Simulation summary

Q: What does rVV10+SOC give for MgAuCuGa (space group F4̄3m, cubic)?
A: The formation energy is -0.23 eV per atom.

Q: What does HSE06 hybrid DFT give for GePbSi₃C₄Sn (space group P1, triclinic)?
A: The formation energy is 0.45 eV per atom.

Q: What does r2SCAN meta-GGA give for CsLiSnS2 (space group C2/m)?
A: The formation energy is -1.14 eV per atom.

Q: What does WC give for SrCaSc2P2O2 (space group Pm)?
A: The formation energy is -2.22 eV per atom.

Task: estimate the rSCAN result for AcZn₂PN₄ (space group I4̄2m, tetragonal) (remark: doubtful: it includes the strain energy of another functional's geometry).
Answer: formation energy -0.86 eV per atom

Task: estimate the WC result for Ag₂ZnSnS₃Te (space group Cm, monoclinic).
Answer: formation energy -0.31 eV per atom

Task: estimate the SevenNet-l3i5 (machine-learned potential) result for Al7P4Sb3 (space group R3).
Answer: formation energy -0.39 eV per atom

Q: What does WC give for MgCuF₄ (space group P2₁/c, monoclinic) (remark: doubtful: it includes the strain energy of another functional's geometry)?
A: The formation energy is -2.47 eV per atom.

Q: What does DFT-LDA give for Y3InN (space group Pm-3m)?
A: The formation energy is -1.25 eV per atom.

Task: estimate the DFT (PBEsol) result for Mo₄ZnGeC₂ (space group P6̄m2, hexagonal).
Answer: formation energy -0.12 eV per atom

Q: What does BEEF-vdW give for HfZr₃C (space group Pm3̄m, cubic)?
A: The formation energy is -0.26 eV per atom.

Task: estimate the r²SCAN+SOC result for Ga₃AlBN₅ (space group R3m, rhombohedral) (remark: doubtful: it includes the strain energy of another functional's geometry).
Answer: formation energy -0.74 eV per atom

Task: estimate the r²SCAN+rVV10 result for ZrMoTiTe₆ (space group R3, rhombohedral).
Answer: formation energy -0.66 eV per atom

Q: What does DFT (PBEsol) give for ordered Cs₀.₅K₁.₅AuBi (space group Pm, monoclinic)?
A: The formation energy is -0.39 eV per atom.

Task: estimate the LAK result for Li4IrCu (space group I422) (remark: doubtful: it includes the strain energy of another functional's geometry).
Answer: formation energy -0.05 eV per atom

Task: estimate the DFT-LDA result for Cs₂KCdF₆ (space group C2/m, monoclinic) (remark: doubtful: it includes the strain energy of another functional's geometry).
Answer: formation energy -2.50 eV per atom

Q: What does r²SCAN+D3(BJ) give for LiCdSb (space group F-43m)?
A: The formation energy is -0.47 eV per atom.

Q: What does r2SCAN meta-GGA give for SrOsRuO₆ (space group P312, trigonal)?
A: The formation energy is -1.62 eV per atom.

Q: What does HSE06 hybrid DFT give for Zr₂WTa₃ (space group R3̄m, rhombohedral)?
A: The formation energy is 0.01 eV per atom.

Q: What does TM give for Ga₃BP₃Sb (space group Amm2, orthorhombic)?
A: The formation energy is -0.16 eV per atom.

Task: estimate the HSE06 hybrid DFT result for Pd₃FeZn₂ (space group P4/mmm, tetragonal).
Answer: formation energy -0.61 eV per atom

Q: What does rSCAN give for Ge5C3 (space group P-4m2) (remark: doubtful: it includes the strain energy of another functional's geometry)?
A: The formation energy is 1.11 eV per atom.

Q: What does RPA@r²SCAN give for Li3VO4 (space group I-42m)?
A: The formation energy is -2.46 eV per atom.

Task: estimate the rVV10 result for SrLa₂O₄ (space group C2/m, monoclinic).
Answer: formation energy -3.29 eV per atom